DFT results

[r²SCAN] YIrZn (space group Cmcm), (100) surface, 6.2 Å film: work function = 3.56 eV
[GGA-PBEsol] MgZn2S2Se (space group Imm2), (100) surface, 9.7 Å film: surface energy = 0.48 J/m²
[SevenNet-l3i5 (machine-learned potential)] triclinic LiBaBiICl5 (space group P1): shear modulus (Hill average) = 7.27 GPa, Young's modulus (Hill average) = 19.48 GPa, highest zone-centre vibration of the computed cell = 235.6 cm⁻¹, energy of mixing from LiBaBiCl6 and LiBaBiI6 in the P312 structure = -0.501 meV/atom, Poisson's ratio (Hill average) = 0.339, longitudinal speed of sound in a polycrystal = 2.838 km/s
[HSE] orthorhombic VNbO4 (space group Pbcn), nickel dopant on a vanadium site, 1/8 substitution: density of states within about 0.4 eV of the Fermi level = 0.001 states/eV per atom, net spin moment of the cell = 15 μB, largest spin moment on one atom = 1.722 μB
[PET-MAD-S 1.6 (machine-learned potential)] Pb2Hg2SeS3 (space group P3m1): bulk modulus = 44 GPa
[GGA-PBEsol] Mg2InPN4 (space group Pmn21): bulk modulus = 152 GPa
[LDA] tetragonal MgAgCu2 (space group I-4m2), (100) surface, d_slab = 5.8 Å (remark: doubtful: it includes the strain energy of another functional's geometry): surface energy = 1.43 J/m²
[PET-OMat-S (machine-learned potential)] rhombohedral Cr2GaN (space group R3m), (11-20) surface, d_slab = 5.7 Å: surface energy = 1.72 J/m²
[SOGGA11] trigonal In4Sn4BiSb3 (space group P3m1) (remark: doubtful: it includes the strain energy of another functional's geometry): energy of mixing from InSnSb and InSnBi in the P3m1 structure = 1.626 meV/atom
[GGA-PBEsol] Ti6GaN, (11-20) slab, thickness ≈ 12 Å, indices referred to the ordered cell, Sn substituted for the outermost Ti: calculated band gap = 0.00 eV
[r2SCAN+SOC] orthorhombic In3NP2 (space group Imm2), selenium dopant on a phosphorus site, 1/10 substitution (remark: doubtful: it includes the strain energy of another functional's geometry): substitution energy = -0.27 eV
[GGA-PBEsol] In3Ga2As3PSb (space group Cm): energy of mixing from In3Ga2P4Sb and In3Ga2As4Sb in the R3m structure = 8.746 meV/atom
[GGA-PBEsol] Co11Pd3 (space group P3m1): density of states within about 0.4 eV of the Fermi level = 0.942 states/eV per atom, spin polarisation near the Fermi level = -54.79 %, shear modulus (Hill average) = 100.6 GPa, Young's modulus (Hill average) = 263.1 GPa, elastic constant C11 = 377.8 GPa, elastic constant C12 = 177.3 GPa
[r2SCAN+D3(BJ)] orthorhombic Sr2Ga3 (space group Cmcm), (001) surface, d_slab = 4.3 Å: surface energy = 0.87 J/m²
[r²SCAN] IrIn2BiO8 (space group Cmmm) (remark: not the ground state): largest spin moment on one atom = 0.944 μB
[HSE] tetragonal Mg4ScSe5 (space group I4/mmm), (001) surface, d_slab = 13.7 Å: calculated band gap = 0.00 eV